- iridium (Ir) in #225, unsupported (110) film with a thickness of 3 nm, made, 22-atomic-layer-thick film: PBEsol on rescaled r2SCAN geometries (remark: not checked against measurements) per-atom excess energy E_exc vs. bulk (0 K) 0.197 eV/atom, excess energy normalized by the nominal surface area at 0 K 3.34 J/m2
- cobalt disilicide (CoSi2) in #225, unsupported (111) film with a thickness of 1.53 nm, made, slab of 15 atomic layers cleaved to leave Si 0.77 Å above the underlying Co plane on each face: PBEsol on rescaled r2SCAN geometries (remark: not checked against measurements) per-atom excess energy E_exc vs. bulk (0 K) 0.175 eV/atom, excess energy normalized by the nominal surface area at 0 K 1.72 J/m2